{"formula": "La2YRhPd2Sn3", "sg": "Amm2", "xc": "MACE-MPA-0 (machine-learned potential)", "formation enthalpy [eV atom⁻¹]": -0.94}
{"formula": "rhombohedral LaScP2", "sg": "R-3m, #166", "xc": "r2SCAN meta-GGA", "remark": "doubtful: it includes the strain energy of another functional's geometry", "formation enthalpy [eV atom⁻¹]": -1.69}
{"formula": "rhombohedral SrZnC2O6", "sg": "R-3, #148", "xc": "DFT (PBEsol)", "formation enthalpy [eV atom⁻¹]": -1.91}
{"formula": "Pt4Au5", "sg": "I4/mmm", "xc": "SevenNet-l3i5 (machine-learned potential)", "formation enthalpy [eV atom⁻¹]": 0.10}